Computed values

Q: What does ωB97M-V/C-PCM//B3LYP-D4 give for acidic Ge–O hydrolysis (cluster: Ge(OH)-OGeOH, model for: GeO, etchant: aq. H3O⁺) (3 additional explicit water molecules, 1 M etchant, associative mechanism, second alternative to the lowest pathway found) (remark: this method missed its lab check)?
A: The Gibbs energy barrier at 25 °C (largest rise from the reactants or any minimum reached first) is 33.9 kJ/mol.

Task: estimate the r2SCAN+rVV10 result for a C atom (in a molecule with no bond to the surface; bonded to 3 H and N; one of 4 alike) of intact adsorbed SiMe2(NMe2)2 on Ru(0001), with a full layer of H in fcc hollows (coverage 0.99 per nm²) (remark: at best metastable, as a reacted form is lower).
Answer: shortest bond length C-H 1.09 Å, longest bond length C-H 1.10 Å, bond length C-N 1.46 Å and height above the adsorbate-free surface's top heavy atom 3.6 Å

Q: What does DFT-r2SCAN give for a Zn atom (bonded to 4 O; 3.21 Å from the defect) at an O vacancy (charge 0; the missing O was bonded to 2 In and 1 Zn; nearest metals In at 1.9 Å, Zn at 2.3 Å, Zn at 2.6 Å, In at 2.7 Å and Zn at 3.2 Å) in amorphous In-Ga-Zn oxide (In:Ga:Zn = 2:1:2) (remark: such values missed their lab check; a learned potential made the glass; it may ionize in a larger cell)?
A: The quadrupole coupling C_Q of ⁶⁷Zn is -24.7 MHz and the field-gradient asymmetry η is 0.45.

Q: What does r2SCAN+rVV10 give for the etch step (*As)2(*AsBr)InBr → the surface without it + InBr(g) (InBr leaving; once the site has reacted with 1 Br2) on (110)-oriented InAs with a clean surface (1.57 nm^2 surface supercell) (remark: not checked against measurements)?
A: The reaction energy (to the separated products) is 2.54 eV.

Task: estimate the r2SCAN on HSE06 geometries result for the (v_{Mg} + Ti_{Mg}) complex in periclase (MgO) (charge +1, spin 1/2, about Cs symmetry, nucleus: Mg with 6 O at 2.01 to 2.23 Å, 2.23 Å from the atom with the most spin) (remark: HSE06, which gave the structure, may spread the hole too far).
Answer: quadrupole coupling eQVzz/h of ²⁵Mg 3.95 MHz and net spin on the atom (in its Voronoi cell) 0.005 electrons

Q: What does r2SCAN on HSE06 geometries give for Be on Al's site in α-Al2O3 [R-3c] (charge +2, spin 3/2, about C3 symmetry)?
A: The net spin on all the Al atoms is -0.06 electrons, the net spin on all the Be atoms is -0.01 electrons and the net spin on all the O atoms is 3.06 electrons.

Task: estimate the DFT-PBEsol result for the band of the bend of OH bonded to Si (mixed with the motion of the slab's own bonds; Si-O stretch of OH bonded to Si; the lower in wavenumber of 2 such; 2 modes per cell) at the reacting site before the step O-HfCl3* + HCOOH → O-HfCl2(O2CH)* + HCl (earlier: HfCl4 binds at O-H and loses Cl as HCl) on (101)-oriented alpha-cristobalite SiO2 with 4.9 Q3 Si-OH surface sites per nm² (supercell cross-section 1.6 nm²) (remark: not checked against measurements; less sure, as it couples to atoms that were held; rough, from few k-points).
Answer: infrared intensity (per cell, summed over both in-plane directions) 390 km/mol

Q: What does CCSD(T)//ωB97X-D3(BJ) give for the vapor-phase conversion of AlH(C2H5)2 and SiH4 into AlH2(C2H5) and SiH3CH2CH3 by exchange of ligands (remark: not checked against measurements)?
A: The reaction enthalpy at 298 K is -2.7 kJ/mol.

Q: What does DFT-r2SCAN give for an O atom (neighbours Ga at 1.76 Å (which has 3 O), In at 2.06 Å (6 O), Zn at 2.17 Å (5 O); 3.11 Å from the defect) at an O vacancy (charge +2; the missing O was bonded to 2 In and 2 Ga; nearest metals Ga at 2.4 Å, In at 2.5 Å, Ga at 2.6 Å, In at 2.9 Å and In at 3.6 Å) in amorphous In-Ga-Zn-O (In:Ga:Zn = 2:3:1) (remark: such values missed their lab check; a learned potential made the glass)?
A: The quadrupole coupling C_Q of ¹⁷O is 6.25 MHz and the field-gradient asymmetry η is 0.62.

Task: estimate the ωB97X-D3(BJ) result for the reactant complex (RC) for HfI4 + (CH3)3CNH2 → Hf((CH3)3CNH)I3 + HI (protolysis, gas phase) (calculated as a singlet).
Answer: H-I distance (bond that the reaction forms) 2.78 Å and H-I Mayer bond order (bond that the reaction forms) 0.02

Task: estimate the DFT-HSE06 result for As replacing Ga near the interface of Al2O3 on As-terminated In0.5Ga0.5As(001) (depth 5.4 Å in In0.5Ga0.5As from interface 2, the lower (001) In0.5Ga0.5As face, As-terminated, in contact with Al2O3, bonded to 4 As) (remark: one site in one model; one charge is only metastable; not converged with the cell's size; this method missed its lab check; includes rebonding).
Answer: mass-weighted displacement ΔQ between the charge states (0/-2) 17.0 amu^½ Å

Task: estimate the DFT-r2SCAN result for S on Te's site at the Te core of the 30° Shockley partial in CdTe [F-43m] (Burgers vector 1/6⟨112⟩, line along ⟨110⟩, glide plane (111), lowest core structure found, one defect per 18.5 Å of line) (remark: this method missed its lab check in Si).
Answer: binding energy to the dislocation (positive if they attract, Fermi level 0.51 eV above the valence band) 0.21 eV and binding energy to the dislocation (positive if they attract, Fermi level 1.12 eV above the valence band) 0.13 eV

Q: What does r2SCAN with semicore states give for an O atom (bonded to 3 Ga at 1.84 to 1.96 Å) in a-Ga-Zn-O (cation ratio Ga:Zn = 5:1) (pristine, quenched model 4) (remark: such values missed their lab check; a learned potential made the glass)?
A: The quadrupole coupling C_Q of ¹⁷O is 5.33 MHz.

Q: What does r2SCAN+rVV10 give for tBuOH adsorbed on bare monoclinic ZrO2(-111) (coverage 0.75 per nm², intact) (remark: at best metastable, as a reacted form is lower in r2SCAN+rVV10)?
A: The shortest bond from adsorbate O to surface Zr is 2.24 Å, the shortest hydrogen bond (O-H···O, from the adsorbate's H to the acceptor) is 1.54 Å, the largest change in O-H bond length on adsorption is 0.070 Å and the largest change in C-O bond length on adsorption is 0.015 Å.

Task: estimate the HSE06 on r2SCAN geometries result for InAlP2 (P-4m2) with Mg on 12.5% of the In sites (1.4×10²¹ cm⁻³) (ordered alloy, periodic array of neutral dopants, at the undoped r2SCAN lattice, no spin-orbit coupling) (remark: not checked against measurements).
Answer: energy of the conduction valley at 0.21 of the way from Γ to Z relative to the band edge (undoped host) 0.135 eV, change on doping in the energy of the conduction valley at 0.21 of the way from Γ to Z relative to the band edge -0.014 eV, energy of the conduction valley at R relative to the band edge (undoped host) 0.323 eV and change on doping in the energy of the conduction valley at R relative to the band edge 0.058 eV

Q: What does ωB97M-V//ωB97X-D3(BJ) give for the gas-phase dissociative electron attachment e⁻ + LaCl2(NiPr2) → LaCl2 + NiPr2⁻ (remark: not checked against measurements)?
A: The thermochemical threshold energy at 0 K is 3.15 eV.

Task: estimate the r2SCAN+rVV10 result for a C atom (bonded to H, 2 C and Ru; one of 7 alike) of intact adsorbed Ru(EtCp)2 on fluorinated m-HfO2(001) with 7.6 bridging F/nm² (adsorption density 0.95 nm⁻²) (remark: one of several forms of this termination; the surface is metastable, as it has a lower form).
Answer: bond length C-H 1.08 Å, bond length C-C 1.43 Å, bond length C-Ru 2.18 Å and height above the adsorbate-free surface's top heavy atom 5.1 Å

Task: estimate the DFT-PBEsol result for Mn diffusion along the Σ5 (210)[001] symmetric tilt grain boundary in fcc Rh (remark: the same calculation in r2SCAN missed its lab check).
Answer: energy of the substitutional Mn above the most stable state of Mn there 0.00 eV, energy of the pair of substitutional Mn and a vacancy on Rh sites above the most stable state of Mn there 1.33 eV and energy of the Mn interstitial or interstitialcy above the most stable state of Mn there 0.60 eV

Q: What does DFT-HSE06 give for a Si dangling bond (backed by two Si and one Ge) near the interface of SiO2 on Si0.5Ge0.5(001) strained to Si (0.8 Å into the Si0.5Ge0.5 from interface 2, total charge 0, reaction: Si-H + NH3 → Si-NH2 + H2) (remark: one path at one site in one model; may include a change elsewhere in the stack; not checked against measurements)?
A: The energy of the initial state relative to the neutral passivated site alone and NH3 in the gas is 0.96 eV, the energy of the transition state relative to the neutral passivated site alone and NH3 in the gas is 1.85 eV and the energy of the final state relative to the neutral passivated site alone and NH3 in the gas is 0.95 eV.

Q: What does RPBE//r2SCAN+rVV10 give for the reaction Al* + 3 F* + Htfac(g) → AlF2(tfac)(g) + HF(g) (tfac = trifluoroacetylacetonate) at the added Al atom (originally bonded to 5 F) on α-AlF3(01-12) carrying one AlF3 adspecies (1.92 nm^2 surface supercell) (remark: r2SCAN+rVV10 missed its lab check on which materials etch)?
A: The overall reaction energy per atom removed is 1.08 eV.

Q: What does harmonic transition-state theory on optB88-vdW//rev-vdW-DF2 give for the reaction cyclo[C(CH2C)CHCHCHCH]* → CHCHCHCHCCH2C* on Ir(100) (remark: the same calculation in rev-vdW-DF2 missed its lab check on barriers)?
A: The log10 of the forward rate constant in s⁻¹ (200 °C) is 1.2, the log10 of the forward rate constant in s⁻¹ (300 °C) is 3.2, the log10 of the forward rate constant in s⁻¹ (400 °C) is 4.7 and the log10 of the backward rate constant in s⁻¹ (300 °C) is 6.4.

Q: What does PBEsol on HSE06 geometries give for Hf on Si's site next to Mg on Si's site in β-Si3N4 [P63/m] (charge -1, spin 1/2, about Cs symmetry, nucleus: Hf with 5 N at 1.98 to 2.64 Å, part of the defect, 1.98 Å from the atom with the most spin)?
A: The net spin on the atom (in its Voronoi cell) is -0.002 electrons.

Q: What does rev-vdW-DF2 give for Al(CH3)2Cl on the Al/Sc-terminated (111) surface of Al3Sc at an initial N(CH3)2 coverage of 4.3 nm⁻² (cell cross-section 1.16 nm^2) (remark: this method missed its lab check on clean surfaces; the surface itself rearranges; the layer rearranges into a higher form than its reference, and a lower one may exist; an adsorbed state may be short-lived)?
A: The adsorption energy (negative if bound) is -1.25 eV and the change in adsorption energy from the clean surface (positive if weaker) is 0.18 eV.

Task: estimate the HSE06 on r2SCAN geometries result for V-substituted 4H-SiC (P63mc, 2.78% of Si atoms replaced, dopant density 1.3×10²¹ cm⁻³) (charge-neutral periodic doping, quasicubic site bonded to 4 carbon atoms, cell fixed to the undoped r2SCAN lattice, dopant site symmetry m, no spin-orbit interaction) (remark: not checked against measurements; another form is close in energy, and other methods may prefer it).
Answer: share of the conduction band edge on V 33 % and spin splitting of the conduction band edge (minority minus majority) -0.033 eV

Task: estimate the DFT-r2SCAN result for Cu on Ga's site next to N on As's site in zinc-blende GaAs [F-43m] (charge -2, atom: N with 3 Ga at 1.99 Å and 1 Cu at 2.10 Å, part of the defect).
Answer: Bader charge of N (ground state) -1.34 e

Task: estimate the r2SCAN ΔSCF on HSE06 geometries result for an added S atom (bonded to 1 Si at 2.13 Å, 1 Ga at 2.31 Å and 1 In at 2.60 Å; 0.7 Å into the amorphous InGaZnO4 from the interface) at an O vacancy with added S (charge 0; 0.7 Å into the amorphous InGaZnO4 from the interface) in a stack of amorphous SiO2 on amorphous InGaZnO4 (remark: atoms' shifts narrowly missed their lab check; one small model of the interface).
Answer: core-level S 2p3/2 binding energy (from the valence band maximum of amorphous InGaZnO4, calibrated to one measured line) 159.66 eV

Task: estimate the r2SCAN on r2SCAN+rVV10 geometries result for a Cl atom (bonded to Mo; Cl-Mo 2.25 Å; one of 2 alike) of intact adsorbed MoOCl4 on 2×1-reconstructed Si(100) slab with both atoms of every dimer singly H-terminated (adsorption density 0.85 nm⁻²) (remark: partly dissociated, with a bond stretched by over 18%; at best metastable, as a reacted form is lower; a bond of the surface opens; less sure, as electrons probably drifted into a level that the hole pulls down).
Answer: Bader charge of Cl (with the core hole, counting its charge) 0.11 e and adsorbate's gain of Bader electrons with the core hole (which overstates the charge transfer) 0.19

Task: estimate the r2SCAN on HSE06 geometries result for the (Ta_{Hf} + Sr_{Hf}) complex in ZrHfO4 [Pc, No. 7] (polar orthorhombic phase, Hf and Zr in alternate (001) planes, charge -2, spin 1/2, about C1 symmetry, nucleus: Zr with 7 O at 2.07 to 2.23 Å, 3.44 Å from the atom with the most spin) (remark: not checked against measurements).
Answer: quadrupole coupling eQVzz/h of ⁹¹Zr -24.2 MHz

Q: What does ωB97M-V/SMD//B3LYP-D4 give for two-HF cleavage of the B-O bond of the BSG cluster BF2-OSi(OH)3, aqueous phase (3 more waters included explicitly, 1 mol dm⁻³ etchant with its components already associated, proceeds associatively, not by the lowest path found) (remark: this method missed its lab check; rough, as a constrained structure stands in for a saddle)?
A: The Gibbs energy barrier at 25 °C (largest rise from the reactants or any minimum reached first) is 80.0 kJ/mol.

Q: What does r2SCAN with semicore states give for a Ga atom (bonded to 4 O at 1.84 to 1.93 Å) in amorphous In-Ga-Zn-O (In:Ga:Zn = 1:2:1) (pristine, quenched model 6) (remark: such values missed their lab check; a learned potential made the glass)?
A: The quadrupole coupling C_Q of ⁷¹Ga is 24.3 MHz.

Q: What does optB88-vdW//rev-vdW-DF2 give for Hf(NH2)F3* dissociation into HfF3* and NH2* on the Hf/N-terminated HfN(100) surface (remark: the same calculation in rev-vdW-DF2 missed its lab check)?
A: The activation barrier from the adsorbed reactant is 1.14 eV.

Q: What does DFT-HSE06 give for N on O's site with added H near the interface of amorphous Al2O3 on amorphous InGa3Zn2O8 (0.2 Å into the amorphous InGa3Zn2O8 from interface 1) (remark: one site in one model; a metastable level; the glass itself may hold the carrier; the passivant doesn't stay bonded at the defect; includes a wider rearrangement of the stack; its depth differs with its charge; this method missed its lab check)?
A: The transition level above valence band of amorphous InGa3Zn2O8 (+2/+1) is 2.14 eV.